First-principles data

compound; system; theory; remark; result
freestanding ZrO₂ membrane with (111) faces and 6 cation layers, derived from the monoclinic P21/c polymorph; clean film with 1 Sr on the Zr sublattice and 1 O vacancy per cell (A = 49 Å²), Sr in the second-outermost cation layer; LDA on r2SCAN+rVV10 geometries; "not checked against measurements; includes a lasting rearrangement of the host"; "solution energy with chemical potentials set by B1 SrO and m-ZrO₂ 0.285 eV per Sr; E_vac offset change vs. undoped film (dopant-side face − far face) -0.47 eV"
freestanding Hf₀.₅Zr₀.₅O₂ membrane with (1̄11) faces and 6 cation layers, derived from the monoclinic P21/c polymorph; Hf and Zr in alternate planes, with 2 H2O taken up on each face, doped with 1 Sr for Hf and 1 O vacancy per 44 Å² cell, dopants in the middle layers; PBEsol on r2SCAN+rVV10 geometries; not checked against measurements; solution energy with chemical potentials set by B1 SrO and m-HfO₂ 1.490 eV per Sr